Computed values

| compound | space group | method | remark | highest Γ-point phonon frequency [cm-1] |
|---|---|---|---|---|
| SnHg<sub>2</sub>GeP<sub>4</sub> | I-4 | PET-OMat-S (machine-learned potential) | without LO-TO splitting | 342 |